Calculated properties

Calculations on Br2FNp (space group No. 160) with r2SCAN+rVV10 yield a Bader volume averaged over Np sites of 19.6 Å^3, a Bader volume averaged over Br sites of 36.1 Å^3 and a Bader volume averaged over F sites of 11.3 Å^3.

With r2SCAN+rVV10, we obtain for Ca2S4Sn (space group No. 40) a Bader volume averaged over Ca sites of 14.2 Å^3, a Bader volume averaged over Sn sites of 16.6 Å^3 and a Bader volume averaged over S sites of 31.0 Å^3.

Calculations on GdRbS3Zn (space group No. 63) with r2SCAN+rVV10 yield a Bader volume averaged over Rb sites of 27.6 Å^3, a Bader volume averaged over Gd sites of 16.3 Å^3, a Bader volume averaged over Zn sites of 13.0 Å^3 and a Bader volume averaged over S sites of 32.3 Å^3.

With r2SCAN+U, we obtain for Cs2WF6 (space group P-3m1) a Bader volume averaged over Cs sites of 33.3 Å^3, a Bader volume averaged over W sites of 11.0 Å^3 and a Bader volume averaged over F sites of 15.8 Å^3.

With DFT-r2SCAN, we obtain for LaPd5Sn2 (space group Immm) a Bader volume averaged over La sites of 20.0 Å^3, a Bader volume averaged over Pd sites of 19.5 Å^3 and a Bader volume averaged over Sn sites of 20.2 Å^3.

Calculations on GaGePt (space group No. 216) with DFT-r2SCAN yield a Bader volume averaged over Pt sites of 22.7 Å^3, a Bader volume averaged over Ga sites of 13.8 Å^3 and a Bader volume averaged over Ge sites of 16.5 Å^3.

With DFT-r2SCAN, we obtain for GeSnTe2Zr2 (space group No. 115) a Bader volume averaged over Zr sites of 15.3 Å^3, a Bader volume averaged over Sn sites of 23.9 Å^3, a Bader volume averaged over Ge sites of 22.4 Å^3 and a Bader volume averaged over Te sites of 31.0 Å^3.

With DFT-r2SCAN, we obtain for MnP2RhSr (space group No. 119) a Bader volume averaged over Sr sites of 18.6 Å^3, a Bader volume averaged over Mn sites of 11.4 Å^3, a Bader volume averaged over Rh sites of 18.2 Å^3 and a Bader volume averaged over P sites of 22.1 Å^3.

With DFT-r2SCAN, we obtain for Co3Ge5Ho2 (space group No. 15) a Bader volume averaged over Ho sites of 15.5 Å^3, a Bader volume averaged over Co sites of 13.7 Å^3 and a Bader volume averaged over Ge sites of 17.4 Å^3.

With r2SCAN+rVV10, we obtain for C3H4F3NO (space group No. 14) a Bader volume averaged over C sites of 5.7 Å^3, a Bader volume averaged over H sites of 5.0 Å^3, a Bader volume averaged over O sites of 17.1 Å^3, a Bader volume averaged over N sites of 13.3 Å^3 and a Bader volume averaged over F sites of 15.1 Å^3.

With r2SCAN+rVV10, we obtain for Cs2Dy2NpS6 (space group No. 12) a Bader volume averaged over Cs sites of 37.3 Å^3, a Bader volume averaged over Dy sites of 15.8 Å^3, a Bader volume averaged over Np sites of 19.1 Å^3 and a Bader volume averaged over S sites of 32.9 Å^3.

With DFT-r2SCAN, we obtain for C2NiYb (space group No. 38) a Bader volume averaged over Yb sites of 13.7 Å^3, a Bader volume averaged over Ni sites of 12.4 Å^3 and a Bader volume averaged over C sites of 10.8 Å^3.